formula	system	theory	remark	result
bare TiN(100)	C atom (in C3H7Cl2Si; bonded to 2 H, C and Si) of reacted Si(nPr)Cl3 (split into C3H7Cl2Si (on Ti) and Cl (on Ti)), coverage 0.86 per nm²	r²SCAN ΔSCF on r²SCAN+rVV10 geometries	not checked against measurements; other products may be lower	initial-state part of the C 1s shift (relative to C bonded to 2 H, C and Si in gaseous Si(nPr)Cl3, after adding the adsorbate-free surface's work function) -1.65 eV
Ru(0001) (clean surface)	C atom (bonded to 3 H and Hf; one of 2 alike) of intact adsorbed HfCp2Me2, adsorbed at a surface density of 0.99 × 10¹⁴ per cm²	r²SCAN ΔSCF on r²SCAN+rVV10 geometries	not checked against measurements; at best metastable, as a reacted form is lower	initial-state part of the C 1s shift (relative to C bonded to 3 H and Hf in gaseous HfCp2Me2, after adding the adsorbate-free surface's work function) 1.54 eV
H-terminated Si(100)-(2×1) (one H per dimer atom)	C atom (in C7H10Ru; bonded to 3 C and Ru) of the adsorbed product of the step Si-H* + Ru(EtCp)(dmpd) → Si-Ru(EtCp)* + Hdmpd (dmpd = 2,4-dimethylpentadienyl), adsorbed at a surface density of 0.85 × 10¹⁴ per cm²	r²SCAN ΔSCF on r²SCAN+rVV10 geometries	not checked against measurements; the product may have lower forms	initial-state part of the C 1s shift (relative to C bonded to 3 C and Ru in gaseous Ru(EtCp)(dmpd), 1.42, 1.43, 1.50 and 2.23 Å from its heavy neighbours) 1.16 eV
Mo(110), with half a layer of O in threefold hollows (2×1)	C atom (bonded to 3 H and C; one of 3 alike) of intact adsorbed tBuCOOH, coverage 0.89 per nm²	r²SCAN ΔSCF on r²SCAN+rVV10 geometries	not checked against measurements	initial-state part of the C 1s shift (relative to C bonded to 3 H and C in gaseous tBuCOOH, after adding the adsorbate-free surface's work function) 0.91 eV